Computed values

When the (100) surface plane of Ta2Mo (No. 12) (8.0 Å thick film) is calculated with r2SCAN+SOC, the work function is 3.95 eV.
When the (11-20) surface of PtCuAl3 (P3m1) (8.4 Å film) is calculated with r²SCAN, the work function is 4.74 eV.
We ran GGA-PBEsol on the (110) surface plane of ScHfP2 (No. 141) (9.2 Å thick film) and found that its work function is 3.91 eV.
When the (100) surface plane of Ti2Nb5Mo (No. 139) (11.4 Å thick film) is calculated with rev-vdW-DF2, the work function is 4.85 eV.
When the (010) surface plane of NbRu4CuAl4 (No. 38) (6.3 Å thick film) is calculated with BEEF-vdW, the work function is 4.87 eV.
We ran r2SCAN+rVV10 on the (100) surface plane of Yb3Co (No. 62) (10.7 Å thick film) and found that its work function is 2.92 eV.
When Cd substituting for Sb in a sheet of Cu2Sb2S5 (1/8 substitution) is calculated with N12 (remark: doubtful), the work function is 5.77 eV.
When the (100) surface plane of PdAg3 (No. 59) (9.3 Å thick film) is calculated with BLYP, the work function is 4.27 eV.
We ran HSE03 on the (101) surface plane of CaCu4Zn4 (No. 87) (15.1 Å thick film) and found that its work function is 4.06 eV.
We ran r²SCAN on Li substituting for Zn in a sheet of ZnMoO4 (1/6 substitution) (remark: doubtful) and found that its work function is 8.25 eV.
When the (001) surface plane of Pd6NiIn5 (No. 71) (12.9 Å thick film) is calculated with r2SCAN+rVV10, the work function is 4.51 eV.
When the (110) surface of Zr2Ag3 (I4/mmm) (9.5 Å film) is calculated with r²SCAN, the work function is 4.01 eV.